Calculated properties

LaRu2SiGeN (I4mm) / r²SCAN (remark: doubtful: the cell and its end members may not have kept one structure) / ΔE_mix vs. I4/mmm LaRu2Si2N and I4/mmm LaRu2Ge2N: -0.606 meV atom⁻¹
La2Ru4SiGe3N2 (Amm2) / BEEF-vdW (remark: doubtful: the cell and its end members may not have kept one structure) / ΔE_mix vs. I4/mmm LaRu2Si2N and I4/mmm LaRu2Ge2N: 1.374 meV atom⁻¹
La2Ru4Si3GeN2 (Amm2) / r²SCAN (remark: doubtful: the cell and its end members may not have kept one structure) / ΔE_mix vs. I4/mmm LaRu2Si2N and I4/mmm LaRu2Ge2N: 1.516 meV atom⁻¹